First-principles data

At the DFT-PBEsol level, CuHg3S4 [Pmm2] (-1% biaxial strain in the (010) plane) shows a volume of 22.6 Å³ per atom. According to PET-MAD-S 1.6 (machine-learned potential), TiZrMo4 [F-43m, No. 216] (at a pressure of 10 GPa) has a volume of 16.6 Å³ per atom.